DFT results

With DFT-r2SCAN, we obtain for hexagonal Sc3Pd2Ag3 (space group P-62m) a calculated energy gap of 0.0 eV.